BaMoO4 in P21/m, (001) surface, 22.4 Å film | HSE06 hybrid DFT | electron affinity (EA) 1.0 eV
(11-20) HfSb<sub>2</sub>Sr surface in R-3m, no. 166, 4.2 Å film | r2SCAN meta-GGA | electron affinity (EA) 3.2 eV
(110) Cl<sub>6</sub>CsV surface in F-43m, no. 216, 10.6 Å film | HSE06 hybrid DFT | electron affinity (EA) 5.9 eV
RaSb2O6 in P-31m, (10-11) surface, 11.0 Å film | HSEsol | electron affinity (EA) 3.8 eV
InAlTe3 in Cc, (010) surface, 12.9 Å film | r2SCAN meta-GGA | electron affinity (EA) 4.2 eV
(11-20) Al<sub>3</sub>BN<sub>2</sub>P<sub>2</sub> surface in P3m1, no. 156, 8.2 Å film | r2SCAN meta-GGA | electron affinity (EA) 3.5 eV
MgGa2GeN4 in I-42m, (100) surface, 6.9 Å film | HSE12 | electron affinity (EA) 5.7 eV
Br<sub>3</sub>NaSn, freestanding sheet | HSE06 hybrid DFT | electron affinity (EA) 3.8 eV